Simulation summary

Compound; Symmetry; System; Functional; Remark; Result
Ca4IrO6; R-3c; Sn substituting for Ir, 1 in 4; r²SCAN+rVV10; -; "net spin moment of the cell 3 μB; largest spin moment on one atom 0.572 μB"
Cd₂ZnS₂Te; Imm2; -; HSE06; -; "lattice constant a 4.186 Å; lattice constant b 4.249 Å; lattice constant c 17.90 Å; density 5.027 g/cm³; mean distance to the nearest neighbour 2.526 Å; shortest distance between two atoms 2.426 Å"
chalcopyrite AgGaTe₂; -; substitutional tungsten on the silver site (W_Ag), 1 out of 8; HSE06; doubtful: it includes the strain energy of another functional's geometry; substitution energy 4.71 eV
ordered Hf₁.₅Zr₀.₅CN; P4mm; substitutional boron on the carbon site (B_C) (next to 5 Hf and 1 Zr), 1 out of 8; PBEsol; -; "lattice constant a 3.232 Å; lattice constant c 9.179 Å; mean distance from the doped site to its 6 nearest neighbours 2.303 Å; change in volume per atom 0.677 %"